## BaPbBr2F2 [P4mm]
r²SCAN results
ΔEf: -2.63 eV per atom